C on O's site in α-Al2O3 [R-3c] (charge 0, C2 symmetry) was studied in DFT (r2SCAN), where its average distance between the defect C atom and 2 neighboring Al atoms equals 1.931 Å and its net integrated spin magnetization equals 2 Bohr magnetons.